At the DFT (r2SCAN) level, the Ni2AuIn2 (11-20) surface [P3m1] (thickness t = 4.3 Å) shows a density of states within about 0.2 eV of the Fermi level of 0.634 states/eV per atom.
According to DFT-PBEsol, the SrSnP (100) surface [P4/nmm] (thickness t = 4.3 Å) has a density of states within about 0.2 eV of the Fermi level of 0.347 states/eV per atom.